Simulation summary

compound; symmetry; case; functional; remark; result
ScSbSe2Te; -; isolated sheet, bilayer, one layer rotated by 180°, Te directly above Se; PBE+D3(BJ); -; "lattice constant a 3.979 Å; average nearest-neighbor distance 2.799 Å; thickness excluding van der Waals radii 17.16 Å; interlayer separation d (center to center) 10.39 Å"
CdCl2; -; isolated sheet; PBE+D3; -; heat of formation -1.13 eV/atom
SnGeO4; P-421m; -; SCAN; doubtful: it includes the strain energy of another functional's geometry; heat of formation -1.84 eV/atom
SnSiCS; -; sheet, two layers, parallel, Sn over S; HSE03; doubtful: the gap is so narrow that the bands may be crossed or inverted; calculated E_gap 0.08 eV